First-principles data

Within PET-OMat-S (machine-learned potential), La6P3As2Bi in C2/m, No. 12 (remark: without LO-TO splitting) is found to have a highest optical phonon frequency at Γ of 229 cm^-1.